DFT results

crystal	functional	result
Ta substitution at Mo paired with a neighbouring H adatom, free-standing 2D 2H-MoS₂	r²SCAN+rVV10	most stable charge with Fermi level in mid gap 0.00 e
Hf adatom on free-standing monolayer h-BN	HSE06	most stable charge with Fermi level in mid gap 0.00 e; highest stable charge 1 e; lowest stable charge -1 e
Br_Se point defect in suspended monolayer 2H-MoSe₂	dielectric-dependent range-separated hybrid r²SCAN	most stable charge with Fermi level in mid gap 1 e; highest stable charge 1 e; lowest stable charge -1 e
O on Se's site beside O on Se's site in the same plane in free-standing monolayer 2H-WSe2	r²SCAN+rVV10	most stable charge with Fermi level in mid gap 0.00 e
(CH)_S in free-standing monolayer 2H-WS₂	HSE06	most stable charge with Fermi level in mid gap -1 e; highest stable charge 0.00 e; lowest stable charge -1 e
Co_Te point defect in suspended monolayer 2H-MoTe₂	HSE06	most stable charge with Fermi level in mid gap 0.00 e; highest stable charge 1 e; lowest stable charge -1 e
C adatom defect on a suspended 1T-PtSe₂ monolayer	rev-vdW-DF2	most stable charge with Fermi level in mid gap 0.00 e